First-principles data

compound & case & method & remark & result \\
\hline
interstitial C near the interface of HfO2/SiO2 on Si(001) (model 2) & 0.1 Å into the amorphous SiO2 from interface 3, the second interface of SiO2 with HfO2, bonded to 2 O + 1 Si at charge +2, bonded to 1 Hf + 1 O + 1 Si at charge -1 & TASK & one site in one model; includes a wider rearrangement of the stack; the same calculation in HSE06 missed its lab check & transition level above valence band of Si (0/-1) 0.77 eV \\
interstitial H near the Si(111)/SiO₂ interface & 0.1 Å from interface 1 in a-SiO₂, bonded to 2 Si for q = +1 and to 1 Si for q = -1 & TASK & one site in one model; a metastable level in HSE06; the same calculation in HSE06 missed its lab check & transition level above valence band of Si (+1/0) 0.44 eV; transition level above valence band of Si (0/-1) 0.48 eV \\